Simulation summary

3R-CuLaO2 by r2SCAN -> E_form -2.51 eV/atom